Computed values

MnPaGe2O8 (space group I-4m2, #119) / r²SCAN+U / electronic density of states at the Fermi level N(EF): 0.047 per eV per atom